DFT results

At the r2SCAN+rVV10 level, Cs<sub>2</sub>Yb<sub>2</sub>BiAs [P4mm] shows a calculated lowest direct bandgap of 0.16 eV and a calculated E<sub>g</sub> (with SOC) of 0.00 eV. At the HSE level, C<sub>6</sub>H<sub>2</sub>Cl<sub>4</sub> [P2<sub>1</sub>/c] shows a calculated lowest direct bandgap of 4.70 eV and a calculated E<sub>g</sub> (with SOC) of 4.49 eV.